compound & space group & method & formation enthalpy [eV atom⁻¹] \\
\hline
ordered ZnTe$_{0.2}$Se$_{0.8}$ & I-4m2 & r2SCANh & -0.8 \\